## bare AlN(10-10), surface N atom (bonded to 3 Al, and to Mo of the adsorbate; 0.1 Å above the adsorbate-free surface's top heavy atom) beside reacted MoO2Cl2 (split into ClMoO2 (on Al and N) and Cl (on Al)), coverage 1.08 per nm²
r2SCAN+rVV10 results
remark: other products may be lower
shortest bond length N-Al: 1.86 Å
longest bond length N-Al: 1.96 Å
bond length N-Mo (to the adsorbate): 2.18 Å